r2SCAN+rVV10 gives ordered In2S1.5Te1.5 in C2/m, #12 (-2% biaxial strain in the (100) plane) a distance from Te to its farthest first-shell neighbor of 3.066 Å and a relative change in the (100) interplanar spacing of 2.001 %. PBE+D3 gives ordered Sn0.25Si0.75O2 in Immm, #71 (remark: doubtful: it includes the strain energy of another functional's geometry) an E_form of -2.24 eV atom⁻¹. GGA-PBEsol predicts that CdZn2Se3 in P63mc (remark: doubtful: it includes the strain energy of another functional's geometry) has an E_form of -0.55 eV atom⁻¹. GGA-PBEsol predicts that TiSiO4 in Cmmm has an average volume per atom of 9.2 Å3/atom. Stillinger-Weber (force field) gives ordered Cd0.2Hg0.8Te in I-4m2, #119 (-1.5% biaxial strain in the (100) plane) a ΔE vs. the undeformed cell of 3.180 meV atom⁻¹ and an average in-plane stress (tensile positive) of -1.009 GPa. GFN1-xTB (tight binding) gives PtS in P42/mmc (+2% biaxial strain in the (001) plane, other dimensions held) (remark: doubtful: it relaxed to a cell whose proportions differ from the given one's by over 8%; without LO-TO splitting) a highest-frequency Γ mode without LO–TO splitting of 353 1/cm. PET-OMAD-S+D3(BJ) (machine-learned potential) predicts that ZrSi3O8 in R3m has an average volume per atom of 19.8 Å3/atom. PBE0@PBE predicts that cubic BaZrO3 (+2.4% biaxial strain in the (110) plane) has a theoretical direct band gap of 5.649 eV. When unstrained BaZrO3 (cubic perovskite, Pm-3m) is measured, the smallest direct gap is 5.3 eV (Gamma-Gamma). GGA-PBEsol gives CoAg2Al in P3m1, #156 (spins alternating (10-10) planes) a density of electronic states g(E) within roughly 0.4 eV on either side of the Fermi level of 0.754 states/eV per atom and a max. atomic spin moment m_s of 0.890 μB. GGA-PBEsol gives Mg2SnGeO6 in R3, #146 a theoretical direct band gap of 3.332 eV. GGA-PBEsol predicts that FeNiB2 in Pmn21, #31 (+2% biaxial strain in the (001) plane, other dimensions held) (remark: doubtful) has a density of electronic states g(E) within roughly 0.2 eV on either side of the Fermi level of 0.311 states/eV per atom and a ΔE vs. the undeformed cell of 12.61 meV atom⁻¹. GGA-PBEsol gives RhCu in P-6m2, #187 a magnetization M of 0.11 μB per atom. RPBE gives Mg2TiGeO6 in R3, #146 an average volume per atom of 10.8 Å3/atom. revTPSS predicts that PbHgSeTe in Pmm2, #25 has an average volume per atom of 38.0 Å3/atom. LDA gives NbSSe in P-6m2 (P-6m2 order with 5% unlike pairs) (remark: doubtful: it includes the strain energy of another functional's geometry) an E_form of -1.07 eV atom⁻¹. TPSS gives a sheet of ordered As2S1.5Se1.5 (remark: doubtful) an ionization potential (IP) of 5.50 eV. GGA-PBEsol predicts that ordered Sn0.375Si0.125Ge0.5 in R3, #146 (+1% biaxial strain in the (0001) plane) has a theoretical E_gap of 0.00 eV. r2SCAN+rVV10 predicts that beta-SnSe has an a of 4.247 Å, a unit cell dimension b of 11.79 Å, a c-axis lattice parameter of 4.227 Å, a crystal density of 6.202 g/cm³, an average distance from each atom to its closest neighbor of 2.703 Å and a shortest interatomic distance involving Sn of 2.703 Å. In experiments on SnSe (Pnma), the density is 6.18 g/cm³ (theoretical (fully dense) density). HSE06@PBE predicts that InGa2P3 in Cm has a theoretical E_gap of 1.91 eV. PBE+D3(BJ) gives TiSnS4 in P-3m1, #164 (on the lattice of HfSnS4) an average distance from each atom to its closest neighbor of 2.528 Å and a mean distance d_avg of the 6 nearest atoms from the Ti site of 2.478 Å. GGA-PBEsol gives Ba2ZrPbO6 in P4/mmm (-1% uniaxial strain along [001]) a mean transverse strain ε_trans of 0.220 %. GGA-PBE gives Na2BaMgP2O8 in P-3, #147 (-2.25% biaxial strain in the (0001) plane, other dimensions held) a theoretical E_gap of 5.35 eV. GGA-PBEsol gives MgZn2O3 in P3m1, #156 an average volume per atom of 11.9 Å3/atom. LDA gives Tl3Mg in P63/mmc, #194 (-1.5% uniaxial strain along [11-20]) a ΔE vs. the undeformed cell of 0.142 meV atom⁻¹ and a uniaxial stress (tension positive) of -0.193 GPa. GGA-PBEsol predicts that a sheet of ZrPtSe2Te2 (+3% biaxial strain in its plane) has a reciprocal of the direction-averaged inverse hole effective mass of 1.327 mₑ, a ΔE vs. the undeformed cell of 16.52 meV atom⁻¹ and an average in-plane stress (tensile positive) of 2.090 N/m. PET-OMAD-S+D3(BJ) (machine-learned potential) gives a sheet of BN an average in-plane Young's modulus of the sheet of 261.8 N/m. GGA-PBE predicts that BaAl2HfO6 in Imm2, #44 has a theoretical direct band gap of 3.955 eV. PET-OMat-S+D3(BJ) (machine-learned potential) gives laitakarite (Bi4Se3) in R-3m, #166 (+3% biaxial strain in the (11-20) plane, other dimensions held) a ΔE vs. the undeformed cell of 14.65 meV atom⁻¹ and an average in-plane stress (tensile positive) of 2.388 GPa. GGA-PBE predicts that GeSi13 in Cm, #8 (-4.5% biaxial strain in the (001) plane) has a theoretical E_gap of 0.00 eV. GGA-PBE predicts that MgCr6Al2GaAs3 in P-6m2 (-0.5% biaxial strain in the (0001) plane) has an average volume per atom of 14.0 Å3/atom. GGA-PBE predicts that WC-type NbN (remark: doubtful: it includes the strain energy of another functional's geometry) has an E_form of -1.15 eV atom⁻¹. As measured, NbN (hexagonal) has a formation enthalpy of -56.8 kcal/mol. PET-OMat-S (machine-learned potential) predicts that spinel FeCo2O4 has a polycrystalline longitudinal sound velocity of 7.234 km/s, a speed of sound (shear waves, polycrystal) of 3.535 km/s and a Debye temperature (elastic) of 549.6 K.